1. 3-layer stack of α-In2Se3-type Ga2Se3 (fourfold side down) in AbBcA BaAcB AbBcA stacking, sites lettered from the bottom, anions in capitals: DFT-LDA (remark: not checked against measurements; rough, as the gap is nearly or fully closed) spacing between the facing atomic planes of layers 1 and 2 (from the bottom) 3.046 Å, spacing between the facing atomic planes of layers 2 and 3 (from the bottom) 3.047 Å
2. GaS multilayer (N = 4) with stacking sequence (AbbA)(BaaB)(AccA)(CaaC), sites lettered from the bottom, anions in capitals: DFT-LDA (remark: not checked against measurements) spacing between the facing atomic planes of layers 1 and 2 (from the bottom) 3.058 Å, spacing between the facing atomic planes of layers 2 and 3 (from the bottom) 3.017 Å, spacing between the facing atomic planes of layers 3 and 4 (from the bottom) 3.059 Å